First-principles data

With hybrid DFT (HSE06), we obtain for the Zn_Ga–Li_i complex in β-gallium oxide (charge +1, spin 1/2, on the Ga site with 4 O at a mean 1.84 Å, about C1 symmetry, nucleus: Li with 4 O at 1.74 to 2.12 Å, 1 Ga at 2.27 Å and 1 Zn at 2.27 Å, part of the defect, 3.55 Å from the atom with the most spin) an a_iso(⁷Li) of -0.08 MHz, an anisotropic ⁷Li hyperfine constant b (A∥ = a + 2b) of 0.47 MHz, a quadrupole coupling constant χ(⁷Li) of -0.32 MHz, a quadrupolar asymmetry parameter ηQ of 0.15 and a net unpaired spin inside the atomic Voronoi polyhedron of 0.000 electrons.